{"compound": "Ba2BiAlSe5", "space_group": "Cmc2_1, orthorhombic", "method": "r2SCAN+rVV10", "hole effective mass along the a axis [m₀]": 0.83, "hole mass parallel to the c-axis [m₀]": 1.1, "hole effective mass along b [m₀]": 1.9}
{"compound": "C4H14Br4N2Pd", "space_group": "P2_1/c, monoclinic", "method": "r2SCAN+rVV10", "hole mass parallel to the c-axis [m₀]": 0.63, "hole effective mass along b [m₀]": 0.72, "hole effective mass perpendicular to the bc plane [m₀]": 26}
{"compound": "novgorodovaite (Ca2(C2O4)Cl2·2H2O)", "method": "DFT (r2SCAN)", "hole effective mass along b [m₀]": 2.5, "hole effective mass at 8° from the normal to the bc plane [m₀]": 13, "effective mass of holes at 8° to the c-axis [m₀]": 18}
{"compound": "Tl3Cd2I7", "space_group": "Pbam, orthorhombic", "method": "r2SCAN+rVV10", "hole effective mass along b [m₀]": 0.57, "hole mass parallel to the c-axis [m₀]": 0.75, "hole effective mass along the a axis [m₀]": 4.3}
{"compound": "MgCuAs", "space_group": "P4/nmm", "method": "DFT (r2SCAN)", "ab-plane hole mass [m₀]": 0.18, "hole mass parallel to the c-axis [m₀]": 0.40}
{"compound": "SrCaMg2Cl8", "space_group": "P2/m", "method": "r2SCAN+rVV10", "valence-band hole effective mass at an angle of 11° to the reciprocal axis c* [m₀]": 2.2, "hole effective mass along b [m₀]": 5.9, "m* of holes at 11° from the a-axis [m₀]": 11}
{"compound": "poitevinite (CuSO4·H2O)", "method": "r2SCAN+rVV10", "hole effective mass m_h* at 6° to the [111] axis [m₀]": 11, "hole effective mass m_h* at 19° to the [1−11] axis [m₀]": 32}
{"compound": "Ba3Tm2O5F2", "space_group": "I4/mmm", "method": "DFT (r2SCAN)", "ab-plane hole mass [m₀]": 0.91}
{"compound": "ThSe2Br2", "space_group": "C2/m, monoclinic", "method": "r2SCAN+rVV10", "m*_h (∥ [101]) [m₀]": 0.81, "m*_h (∥ [10−1]) [m₀]": 4.8}
{"compound": "CoO2", "space_group": "C2/m", "method": "r2SCAN+U+rVV10", "valence-band hole effective mass at an angle of 20° to the reciprocal axis c* [m₀]": 1.6, "hole effective mass along b [m₀]": 2.3, "m* of holes at 20° from the a-axis [m₀]": 2.5}
{"compound": "pachnolite (NaCaAlF6·H2O)", "method": "DFT (r2SCAN)", "hole effective mass along b [m₀]": 6.6, "valence-band hole effective mass at an angle of 8° to the reciprocal axis c* [m₀]": 12}
{"compound": "KCe2InBr8", "space_group": "P2/m, monoclinic", "method": "r2SCAN+U", "valence-band hole effective mass at an angle of 6° to the reciprocal axis c* [m₀]": 1.3, "m* of holes at 6° from the a-axis [m₀]": 2.2, "hole effective mass along b [m₀]": 4.7}
{"compound": "Na2RuH6", "space_group": "Cmcm, orthorhombic", "method": "DFT (r2SCAN)", "hole effective mass along b [m₀]": 0.79, "hole mass parallel to the c-axis [m₀]": 3.3, "hole effective mass along the a axis [m₀]": 4.2}
{"compound": "Na2ZnH4", "space_group": "Pnma, orthorhombic", "method": "DFT (r2SCAN)", "hole effective mass along b [m₀]": 1.9, "hole effective mass along the a axis [m₀]": 2.1, "hole mass parallel to the c-axis [m₀]": 3.1}
{"compound": "Cs3NaMo2S8", "space_group": "P-3m1, trigonal", "method": "r2SCAN+rVV10", "ab-plane hole mass [m₀]": 1.5, "hole mass parallel to the c-axis [m₀]": 3.9}
{"compound": "nine-layer rhombohedral BaRuO3", "method": "DFT (r2SCAN)", "ab-plane hole mass [m₀]": 11, "hole mass parallel to the c-axis [m₀]": 0.77}
{"compound": "Al5Sb3Po3", "space_group": "Pmm2, orthorhombic", "method": "r2SCAN+rVV10", "hole effective mass along the a axis [m₀]": 0.17, "hole mass parallel to the c-axis [m₀]": 0.99}
{"compound": "SrY2Si2S8", "space_group": "Cc, monoclinic", "method": "DFT (r2SCAN)", "effective mass of holes at 16° to the c-axis [m₀]": 3.7, "hole effective mass along b [m₀]": 9.4, "hole effective mass at 16° from the normal to the bc plane [m₀]": 11}
{"compound": "Ga2Si2O7", "space_group": "P2_1/c, monoclinic", "method": "DFT (r2SCAN)", "hole effective mass at 18° from the normal to the bc plane [m₀]": 4.5, "effective mass of holes at 18° to the c-axis [m₀]": 6.5, "hole effective mass along b [m₀]": 11}
{"compound": "LiGeVO5", "space_group": "P21/m", "method": "DFT (r2SCAN)", "effective mass of holes at 11° to the c-axis [m₀]": 1.4, "hole effective mass along b [m₀]": 1.9, "hole effective mass at 11° from the normal to the bc plane [m₀]": 13}
{"compound": "C10H16N6O6", "space_group": "P2_1/c, monoclinic", "method": "r2SCAN+rVV10", "m*_h (∥ [101]) [m₀]": 43}
{"compound": "CaZr(BO3)2", "space_group": "R-3", "method": "DFT (r2SCAN)", "ab-plane hole mass [m₀]": 1.8, "hole mass parallel to the c-axis [m₀]": 5.7}
{"compound": "Li2CuCo2O6", "space_group": "C2/m", "method": "r2SCAN+U", "hole effective mass along b [m₀]": 4.2, "hole effective mass m_h* at 11° to the [101] axis [m₀]": 5.9, "hole effective mass m_h* at 13° to the [10−1] axis [m₀]": 16}
{"compound": "FrPt2S3", "space_group": "R-3m, rhombohedral", "method": "r2SCAN+rVV10", "ab-plane hole mass [m₀]": 1.7, "hole mass parallel to the c-axis [m₀]": 3.5}